First-principles data

Calculations on the (001) surface plane of villiaumite (FNa) (11.3 Å thick film) with DFT-LDA yield an ionization energy of 7.18 eV.
Calculations on the (001) surface plane of Al (4.0 Å thick film) with optB88-vdW yield a calculated energy gap of 0.00 eV. When bulk Al (Fm-3m) is measured, the band gap is 0 eV (a metal, no gap).
With optB86b-vdW, we obtain for a nanosheet of hexagonal BN (P-6m2) (3-layer) an ionization energy of 5.91 eV.
Calculations on the (010) surface plane of monoclinic AlB3Ga2N6 (Cm) (12.9 Å thick film) with HSE03 (remark: doubtful: the cells may differ in a second way, such as a distortion that only some of them made, so their differences needn't come from the stated change) yield a conduction band minimum below the vacuum level of 2.69 eV.
Calculations on CuAu-ordered AlInAs2 (P-4m2) (under +2.4% of biaxial strain in the (001) plane (on the ordered crystal's own axes)) with MS2 yield a calculated largest energy gap near the Fermi level of 1.131 eV and a calculated HOMO-LUMO gap of 1.131 eV.
Calculations on the (10-10) surface plane of rhombohedral ordered Sc0.5Al0.5N (R-3m) (5.3 Å thick film) with DFT (PBE) yield a conduction band minimum below the vacuum level of 3.89 eV.
Calculations on α-quartz GeO2 (P3121) with PBE+D3(BJ) (remark: doubtful: it includes the strain energy of another functional's geometry) yield an enthalpy of formation of -1.65 eV per atom. In the lab, it shows a formation enthalpy of -552.3 kJ/mol (hexagonal, 298 K).
Calculations on substitutional Si on the As site (Si_As) (site 2 of 2) in rhombohedral ordered GaP0.25As0.5Sb0.25 (R3m) (dopant: Si, 12.5%) with DFT (PBEsol) yield a DOS near EF (about ±0.4 eV) of 0.086 states/eV per atom.